Calculated properties

Lu6TaO12 (No. 148) | DFT (r2SCAN) (remark: doubtful: it includes the strain energy of another functional's geometry) | ΔEf -3.67 eV atom⁻¹